DFT results

compound & symmetry & theory & remark & result \\
\hline
L12 Ni$_3$Co & Pm$\bar{3}$m, no. 221 & HSE & doubtful: the cells may be in different spin or electronic states, so their differences needn't come from the stated change; without LO-TO splitting & highest Γ-point phonon frequency 296 1/cm \\
AuNSr6 & C2/m & r²SCAN & - & average volume per atom 40 A^3/atom \\
rhombohedral BaBiAsB$_2$O$_7$ & R3, no. 146 & LDA & - & computed VBM–CBM gap 3.2 eV \\
tetragonal PtAu$_3$ & P4/mmm, no. 123 & HSE & - & density of states N(E) averaged over approximately E$_F$ ± 0.2 eV 0.311 states/eV per atom; average Fermi velocity 9.985 10⁵ m/s \\
orthorhombic SrCu$_2$Si$_2$ & Fmmm, no. 69 & PET-OMAD-S (machine-learned potential) & - & stiffness matrix element C44 67.54 GPa; ν$_H$ 0.220; longitudinal sound speed in the polycrystalline material 5.553 km/s; S-wave velocity of the polycrystalline material 3.327 km/s; θ$_D$ from the mean sound velocity 427.7 K \\
hexagonal SnFe$_3$Ge$_2$ & P6/mmm, no. 191 & r2SCAN+rVV10 & - & average volume per atom 16 A^3/atom \\
rhombohedral NaVCl$_6$ & R$\bar{3}$, no. 148 & r²SCAN & doubtful & ε$_s$ 9 \\
tetragonal Ta$_2$V$_5$ & I4/mmm, no. 139 & r²SCAN & - & lowest q = 0 optical phonon frequency ν$_{opt}$ (minus sign if imaginary) 42.02 1/cm \\